Calculated properties

compound	symmetry	case	functional	result
ZrSn2Se4Te2	P3m1	+1.5% biaxial strain in the (0001) plane	r2SCAN+D3(BJ)	density of states within about 0.2 eV of the Fermi energy 0.096 states/eV per atom; strain energy Es 3.600 meV atom⁻¹; average in-plane stress (tensile positive) 1.402 GPa
AlIn3AsSb3	Pmm2	-	HSE06	ΔEf -0.26 eV per atom
Cu3Zn2Sb	P-3m1	-	LDA	ΔEf 0.09 eV per atom
Sr2AlBiO6	I4/m	-	r2SCAN	conduction-band effective mass 0.38 m_0